Calculations on Ca_{Ga}-P_{N} in wurtzite GaN (space group No. 186) (total magnetization (μB): 0 for q = +1, 1 for q = 0, metastable minimum for q = +1) with HSE06 + one-dimensional multiphonon theory (remark: it has rearranged away from the named sites; the carrier changes its orbital on the way; one vibration describes it poorly; from an extrapolated curve; other routes probably dominate; such values missed their lab check badly, and real capture can be far faster) yield a direct multiphonon capture cross-section at 450 K (hole capture at charge 0) of 1.6e-19 cm², a direct multiphonon capture coefficient at 300 K (hole capture at charge 0) of 3.9e-14 cm³/s and an activation energy of the capture cross-section near 300 K (hole capture at charge 0) of 0.29 eV.